Calculated properties

When Cs2PbF6 (P-3m1) (under 4.5 GPa pressure) is calculated with HSE06, the theoretical smallest direct gap is 5.947 eV.
We ran HSE06 on FrLuS2 (P63/mmc) (on the lattice of FrLuSe2) and found that its theoretical smallest direct gap is 2.883 eV.
We ran PBEsol on B1 strontium monoselenide ((001) biaxial strain, ε∥ = -3.6%, ε⊥ = 0) and found that its theoretical smallest direct gap is 2.388 eV. Experiment gives unstrained SrSe (NaCl type, Fm-3m) a smallest direct gap of 4.47 eV (single crystal, 2 K, direct gap at X point).
When B2NP (P-4m2) is calculated with GW (G0W0 from r2SCAN), the theoretical smallest direct gap is 2.419 eV.
We ran HSE06 on ordered Ga0.4Al0.2In0.4As (R3m) and found that its theoretical smallest direct gap is 0.810 eV and its hole mass (harmonic mean over directions) is 0.149 m_e.
When Sn2TaNbO7 (Cm) (+1% uniaxial strain along [001]) is calculated with HSE06, the theoretical smallest direct gap is 2.780 eV.
We ran B3LYP on Be3MgS3Se (P3m1) and found that its theoretical smallest direct gap is 4.989 eV.
We ran PBEsol+D3 on Cs3TeO4Cl (P-43m) and found that its theoretical smallest direct gap is 3.180 eV.
When BaLa2Se4 (Fd-3m) is calculated with HSE06, the theoretical smallest direct gap is 3.266 eV.
We ran rMGGAC on CsAcTeSe (R3m) (+1% uniaxial strain along [11-20], other dimensions held) and found that its theoretical smallest direct gap is 3.030 eV.
We ran HISS+SOC on TlNbO4 (P2/c) and found that its theoretical smallest direct gap is 4.414 eV.
We ran r2SCAN on ordered Zr0.5Ti0.5PtSi (P-4m2) and found that its theoretical smallest direct gap is 1.351 eV.
When Au2SiS3 (Cc) (on the lattice of Au2GeS3) is calculated with HISS+SOC, the theoretical smallest direct gap is 2.739 eV.
When Y2LuAlO6 (R-3) (on the lattice of La2LuAlO6) is calculated with HSE06, the theoretical smallest direct gap is 5.735 eV.
When FrKF2 (R-3m) is calculated with r2SCAN+D3(BJ), the theoretical smallest direct gap is 5.989 eV.
When Sn3ZnO4 (Amm2) is calculated with r2SCAN0, the theoretical smallest direct gap is 3.892 eV.